formula & symmetry & case & functional & remark & result \\
\hline
amorphous In-Zn mixed oxide with a molar In-to-Zn ratio of 1:2 & - & O atom (bonded to 1 In and 3 Zn; 3.09 Å from the defect) at interstitial H (charge +1; as a hydroxyl; nearest metals Zn at 2.4 Å, Zn at 2.4 Å, Zn at 2.5 Å, Zn at 2.6 Å and In at 2.8 Å) & DFT (r2SCAN) & not checked against measurements; a learned potential made the glass; without the cell's charged background, about 0.2 eV higher per unit of positive charge; with the core hole its sign may differ & initial-state chemical shift of the O 1s binding energy from its mean in the defect-free film -0.07 eV; initial-state ΔBE(O 1s) vs. the same atom without the defect 0.19 eV \\
atomic fluorine adsorbed on the silicon-terminated (110) surface of Mo3Si & - & least strongly bound atom of the F adlayer (10.3 nm⁻², 7 per cell), lowest-energy site, other adatoms remaining on the surface & rev-vdW-DF2 & metastable, as a structure with another adatom moved lies lower & vertical offset of F above the highest atoms of the clean substrate 1.30 Å; distance from the fluorine atom to its nearest molybdenum neighbor 1.90 Å; distance d_F–F to the nearest neighbouring F of the overlayer 2.68 Å; partial charge on F from Bader analysis -0.57 e \\
Sc-substituted polar orthorhombic HfO2 with Sc on 6.25% of cation sites and 1.56% of the O sites vacant to compensate it & - & (001) epitaxial film, biaxial strain of -2%, alloy modelled by one Hf30Sc2O63 SQS, spatially uniform switching by oxygen transit through the metal planes, via Pbcm & r²SCAN+rVV10 & not checked against measurements & ferroelectric switching barrier 146.1 meV per formula unit; energy of the switched state referenced to the as-built state, dopants staying on the same sites 1.7 meV per formula unit; spontaneous polarisation along c, taken as half the switched charge 66.6 μC/cm2 \\
wurtzite GaN & P63mc & Cr on Ga's site, charge -1, spin 2, about C3v symmetry, nucleus: Ga with 4 N at 1.92 to 1.97 Å, 3.17 Å from the atom with the most spin, mean of 3 alike & hybrid DFT (HSE06) & the isotropic part lacks core polarization & isotropic hyperfine parameter a(⁶⁹Ga) 20.4 MHz; axial hyperfine coupling constant b of ⁶⁹Ga (with A∥ = a + 2b) 0.88 MHz \\
the gas-phase protolysis Ir(CH2CHCHCH2)Cp + HCOOH → Ir(CH2CHCHCH2)(HCOO) + CpH & - & - & ωB97M-V//ωB97X-D3(BJ) & this method missed its lab check on activation energies & ΔH‡ (298 K, singlet path, vs. separated reactants) 142.2 kJ mol⁻¹ \\
La/Li-substituted CaTiO3 in the perovskite structure (1 Ca-site La and 1 Ca-site Li per 8 f.u.) & - & most stable of the arrangements considered, mechanically free, symmetry Pm, pseudocubic a, b, c from shortest to longest & PBEsol on r²SCAN+rVV10 geometries & not checked against measurements & mean Born dynamical charge of lithium in the a direction 1.12 e; average Born effective charge of Li along the b axis 1.28 e; mean Born effective charge Z*cc of Li 1.08 e; mean Born dynamical charge of titanium in the a direction 6.80 e; average Born effective charge of Ti along the b axis 6.71 e; mean Born effective charge Z*cc of Ti 6.31 e \\
NH2 adsorbed on Ru(10-15) precovered with 0.6 cymene per nm² & - & 1.69 nm² cell, cymene: p-cymene & rev-vdW-DF2 & this method missed its lab check on clean surfaces; the search may have missed a lower arrangement of the layer & formation energy relative to NH3(g) and H2(g) -1.25 eV \\
bare β-Si3N4 (0001) surface & - & C atom (bonded to O and Mo, and to N of the surface; one of 2 alike) of intact adsorbed Mo(CO)6, coverage 0.67 × 10¹⁴ cm⁻² & PBEsol ΔSCF on r²SCAN+rVV10 geometries & its lab check passed, but had no case like this; the surface is metastable, as it has a lower form; at best metastable, as a reacted form is lower; less sure, as electrons probably drifted into a level that the hole pulls down & binding energy Eb of the carbon 1s level with respect to the vacuum level of the surface without adsorbates (calibrated to one measured line) 292.49 eV \\
In-Ga-Zn oxide (amorphous, 10:1:1 metal atomic ratio) & - & In atom (bonded to 5 O at 2.02 to 2.18 Å), quenched sample no. 5, free of defects & LAK on r²SCAN geometries & such values missed their lab check, which had only other elements; a learned potential made the glass & ¹¹⁵In NQCC (C_Q) -154 MHz \\
In-Ga-Zn oxide (amorphous, 1:4:1 metal atomic ratio) & - & In atom (bonded to 6 O; 2.77 Å from the defect) at an O vacancy with one H 2.6 Å away (charge -1; as H on metal; the missing O was bonded to 1 In and 2 Ga; the metals nearest to the vacant site are Ga at 1.4 Å, In at 1.9 Å, Ga at 2.1 Å, Zn at 3.1 Å and Ga at 3.4 Å) & HSE06 on r²SCAN geometries & such values missed their lab check, which had only other elements; a learned potential made the glass; metals trap two of the electrons, and in HSE06 such forms are almost never as stable as charge +1 & ¹¹⁵In NQCC (C_Q) 175 MHz \\
3C-carborundum & F-43m, no. 216 & C–H complex (C_Si–H_i), 3C polytype, charge 0, spin 1/2, about C3v symmetry, nucleus: Si with 4 C at 1.87 to 1.95 Å, 3.06 Å from the atom with the most spin, mean of 6 alike & DD-PBE0 on HSE06 geometries & - & net spin within the atom's Voronoi cell 0.017 electrons \\
H2O on the (321) surface of molybdenum precovered with 9.0 CO species per nm² & - & lateral cell area: 1.11 nm² & rev-vdW-DF2 & the layer rearranges into a higher form than its reference, and a lower one may exist; the layer has a lower arrangement that the search missed; the search may have missed a lower arrangement of the layer & adsorbate net charge from Bader charge analysis 0.07 e; harmonic ν_max of the adsorbate 3409 cm-1 \\
amorphous In-Ga-Zn oxide (In:Ga:Zn = 2:1:3) & - & Zn atom (bonded to 4 O; 3.56 Å from the defect) at an O vacancy holding one H (charge +1; as H on metal; the missing O was bonded to 2 In and 1 Ga; nearest metals In at 2.1 Å, In at 2.3 Å, Ga at 2.7 Å, Zn at 3.0 Å and Ga at 3.2 Å) & HSE06 on r²SCAN geometries & such values missed their lab check; a learned potential made the glass; includes a lasting rearrangement of the glass & ⁶⁷Zn C_Q 22.2 MHz \\
clean TiN(100) & - & C atom (in C2H5; bonded to 3 H and C) of the adsorbed product of the step ZnEt2 → ZnEt* + Et*, coverage 0.86 × 10¹⁴ cm⁻² & r²SCAN+rVV10 & the product may have lower forms & distance from C to its nearest bonded H neighbour 1.09 Å; largest bonded C–H distance 1.10 Å; C-C bond distance 1.52 Å; vertical distance above the highest heavy atom of the adsorbate-free surface 2.8 Å \\
substrate-free ZrO2 film with a thickness of 6 cation layers, cut parallel to the (010) plane of the polar Pca21 crystal & - & polar along c, 2×1 lateral cell, bare faces, 1 Al for Zr with 1 H at interstitial sites per 54 Å², at the first subsurface cation layer & one-shot HSE06 on r²SCAN+rVV10 orbitals and geometries & not checked against measurements & dissolution energy of aluminium from α-alumina and H2O, with monoclinic ZrO2 as by-product -0.262 eV per Al \\
bilayer heterojunction with a ZrS2 top layer and a polar CuBiP2S6 bottom layer & - & √3×√3 supercell stacked on 1×1 with a 30° rotation, lattice mismatch taken up by the polar layer, whose dipole points towards the ZrS2 on its side with Cu & r²SCAN+rVV10 & not checked against measurements & energy of the ZrS2 valence-band top with respect to the polar layer's valence-band top -0.687 eV; valence band maximum of ZrS2 relative to the vacuum level below the polar layer -7.124 eV; energy of the ZrS2 conduction band minimum minus that of the polar layer -1.508 eV; conduction band edge Ec of ZrS2 with respect to the vacuum level beneath the polar layer -5.597 eV \\